| Crystal | Case | Method | Remark | O 1s BE shift (initial state only) vs. mean O BE of the defect-free film [eV] | Initial-state O 1s core-level binding energy shift relative to the same atom in the defect-free structure [eV] |
|---|---|---|---|---|---|
| amorphous InGaZnO4 (cooled at 3 K/ps) | O atom (bonded to 1 In, 1 Ga and 1 Zn; 3.71 Å from the defect) at interstitial H (charge -1; as a hydroxyl; nearest metals Zn at 2.4 Å, Ga at 2.5 Å, In at 2.6 Å, In at 2.7 Å and Zn at 3.0 Å) | DFT-r2SCAN | not checked against measurements; a learned potential made the glass; it may ionize in a larger cell; metals trap two of the electrons, and in HSE06 such forms are almost never as stable as charge +1; includes a lasting rearrangement of the glass; without the cell's charged background, about 0.2 eV higher per unit of positive charge; with the core hole its sign may differ | -0.25 | 0.28 |